DFT results

When unstrained SiC (6H, P63mc) is measured, the hole mass is 1 m_e. At the GFN1-xTB (tight binding) level, 24R-SiC (space group R3m) (-1.5% biaxial strain in the (0001) plane) shows a mh* (harmonic average over directions) of 1.063 m_e.
According to DFT-PBEsol, MgGe2O5 (space group Cmcm) (at 5 GPa) has a length of lattice vector a of 3.601 Å, a b-axis length of 9.623 Å, a lattice parameter c of 9.621 Å, a theoretical density of 4.971 g/cm3, an average nearest-neighbor distance ⟨dNN⟩ of 1.853 Å and a ⟨dNN⟩ (Ge site, 6-fold coordination) of 1.912 Å.